Computed values

formula; system; theory; remark; gas pressure at 25 °C as log₁₀(p/bar); gas pressure at 100 °C as log₁₀(p/bar); gas pressure at 400 °C as log₁₀(p/bar)
single He atom inserted into amorphous Ti37Al27C36; mean over cells, most stable site half filled in equilibrium with ideal He gas; RPBE on rescaled r²SCAN geometries; "not checked against measurements; a site's energy may be too low, if the glass itself settled; a cell of the glass isn't fully settled; a most stable site has a host atom moved to another place, and a lower one may have been missed; a learned potential made the glass"; 32.7; 27.4; 17.9
single H atom inserted into amorphous Ta4N; mean of per-cell values, equilibrium occupation probability of 0.5 for the minimum-energy site, ideal gaseous H2; PBEsol on rescaled r²SCAN geometries; "not checked against measurements; a learned potential made the glass"; -14.9; -10.5; -2.7
single F atom inserted into amorphous Ta75Si25; mean of per-cell values, equilibrium occupation probability of 0.5 for the minimum-energy site, ideal gaseous F2; RPBE on rescaled r²SCAN geometries; "not checked against measurements; a most stable site has a host atom moved to another place, and a lower one may have been missed; a learned potential made the glass"; -51.1; -39.0; -17.7